Calculated properties

Zn(C2H5)F adsorbed on the Rh(111) surface
functional: detailed balance with unit sticking on RPBE//rev-vdW-DF2
remark: the same calculation in rev-vdW-DF2 missed its lab check on binding energies; some starts fell apart, so it may be short-lived
lg(k_des/s⁻¹) at T = 200 °C: 13.1
lg(k_des/s⁻¹) at T = 300 °C: 13.5
lg(k_des/s⁻¹) at T = 400 °C: 13.8

gas-phase reaction BH3 → BH + H2
functional: transition-state theory on PBE0-D3(BJ)//ωB97M-V
remark: not checked against measurements; the saddle lies below the separated products
log10 of the first-order rate coefficient at the high-pressure limit, in s⁻¹, at 200 °C: -25.5
log10 of the first-order rate coefficient at the high-pressure limit, in s⁻¹, at 300 °C: -18.5
log10 of the first-order rate coefficient at the high-pressure limit, in s⁻¹, at 400 °C: -13.5